Calculated properties

* V_O near the a-HfO₂/a-InGaZn₄O₇ interface, 2.9 Å into the amorphous InGaZn4O7 from interface 2, at a site bonded to 1 Ga + 3 Zn: HSE06 hybrid DFT (remark: one site in one model; shallow levels aren't counted; a lower structure may be missing) equilibrium charge state over the entire bandgap of amorphous InGaZn₄O₇ 2 e